{"compound": "amorphous HfN", "system": "melt-quenched", "method": "DFT-PBEsol", "remark": "a learned potential made the glass", "minimum Hf–Hf nearest-neighbour separation [angstrom]": 2.70, "d_min(Hf–N) [angstrom]": 1.96, "minimum N–N nearest-neighbour separation [angstrom]": 2.49}